Crystal, Space group, Functional, Volume per atom [Å³/atom]
Cu2ScGaO4, #149, GGA-PBE, 12.2
ordered Hg0.5Zn0.5Se0.5Te0.5, #160, GGA-PBE, 29.9